DFT results

- α-GaN: DFT-r2SCAN density 6.11 g/cm³, cohesive energy 4.47 eV/atom [measured: density = 6.1 g/cm³ (wurtzite, 300 K), cohesive energy = 204.7 kcal/mol, or 4.438 eV per atom (298 K)]